(100) ordered Mg0.4Cd0.6Te0.2S0.8 surface (Cmc21) by r²SCAN => surface energy 0.34 J/m2
Ti-V-W compound TiVW2 (Immm), (013) surface by r²SCAN => surface energy 2.97 J/m2
CdMn4Se8 (F-43m), (210) surface by r²SCAN => surface energy 0.37 J/m2
(131) Ti6ON5 surface (C2/m) by r²SCAN => surface energy 1.46 J/m2